[r2SCAN] NaCu2H2Se2O10 (C2/m, No. 12), V_H^0 center, 34-atom simulation cell: total spin moment per cell = 1.001 μB, largest on-site spin moment = 0.337 μB
[HISS] NpSbTe (P4/nmm, No. 129), Te_Sb^0 center, 24-atom simulation cell: total spin moment per cell = 31.73 μB, largest on-site spin moment = 3.824 μB
[PBEsol] tungsten dioxydichloride, S_Cl center in a sheet, with 25% sulfur: total spin moment per cell = 1 μB, largest on-site spin moment = 0.607 μB
[AM05] CuPN2 (I-42d, No. 122), W_Cu center, on 1 of 8 sublattice sites (remark: doubtful): total spin moment per cell = 0.094 μB, largest on-site spin moment = 0.067 μB
[LDA] alpha-lithia, Si_O center, on 1 of 16 sublattice sites: total spin moment per cell = 2 μB, largest on-site spin moment = 0.480 μB
[r2SCAN] ordered Cs1.5Rb0.5S (P-4m2, No. 115), V_Cs^0 center (site 3 of 3), 24-atom simulation cell: total spin moment per cell = 1 μB, largest on-site spin moment = 0.143 μB
[r2SCAN] Mg2VO3 (Immm, No. 71), Vac_O^0 center (site 2 of 2), 48-atom simulation cell: total spin moment per cell = 0.000 μB, largest on-site spin moment = 2.287 μB
[r2SCAN+rVV10] AuCoO2 (P63/mmc, No. 194), Mn_Co center, on 1 of 8 sublattice sites (remark: doubtful: the cell isn't fully relaxed): total spin moment per cell = 13.3 μB, largest on-site spin moment = 2.788 μB
[r2SCAN] BaHfV2O8 (P-3m1, No. 164), Mo_V center, on 1 of 6 sublattice sites: total spin moment per cell = 0.981 μB, largest on-site spin moment = 0.137 μB
[HLE17] alpha-PbO2-type stannic oxide (Pbcn, No. 60), Cd_Sn center, on 1 of 8 sublattice sites: total spin moment per cell = 2 μB, largest on-site spin moment = 0.297 μB
[vdW-DF-cx] Li5CuO4 (C2/m, No. 12), V_Li^0 center (site 2 of 3), 40-atom simulation cell: total spin moment per cell = 1 μB, largest on-site spin moment = 0.151 μB
[MS0] HfSn3O8 (Immm, No. 71), V_Sn^0 center (site 1 of 2), 24-atom simulation cell: total spin moment per cell = 4 μB, largest on-site spin moment = 0.581 μB
[r2SCAN+rVV10] potassium plumbate (Cmc21, No. 36), Sc_Pb center, on 1 of 6 sublattice sites: total spin moment per cell = 1 μB, largest on-site spin moment = 0.723 μB
[r2SCAN] ilmenite-type nickel titanium oxide, Sn_Ni center, with 25% tin (remark: not the ground state): total spin moment per cell = 6 μB, largest on-site spin moment = 1.675 μB
[AM05] calcium orthotellurate (P21/c, No. 14), Ag_Ca center (6-fold site), on 1 of 12 sublattice sites: total spin moment per cell = 1.001 μB, largest on-site spin moment = 0.391 μB
[PBEsol] spinel GeCu2O4 (I41/amd), Ru substituting for Cu, 1 in 8 (remark: doubtful: it relaxed to a cell whose proportions differ from the given one's by over 8%): total spin moment per cell = 2.54 μB, largest on-site spin moment = 1.825 μB